DFT results

BaCaSnO4 (Cmcm); r²SCAN; calculated smallest direct gap 3.417 eV